1. thermal ALD cycle Ir(CH₂CHCH₂)(CO)₃ / purge / NH₃ / purge for Ir on Ir(211), doses: 10 Pa for 2 s then 100 Pa for 10 s, with 5 s purges: a mean-field microkinetic model on RPBE//rev-vdW-DF2 (worse than guessing on published processes) (remark: this model missed its lab check; every site acts as a step edge in the model; the precursor already loosens a ligand as it lands; the model has no sink for the precursor's carbon, so any that stays limits growth; unlimited, CVD-like growth from an endless supply of gas, with solid C favoured) net Ir loading per cycle at T = 100 °C 3.7 atoms/nm²